First-principles data

* pyridine adsorbed on GaAs(100)-(2×2), ending in As dimers with one H each, coverage 0.78 per nm², intact: r²SCAN+rVV10 shortest nonbonded N···As distance between adsorbate N and surface As 2.79 Å